- Mo3CrB4 (No. 8): OFR2 (remark: doubtful: it includes the strain energy of another functional's geometry) excess enthalpy over a mechanical mixture of Cmcm CrB and Cmcm MoB 29.89 meV/atom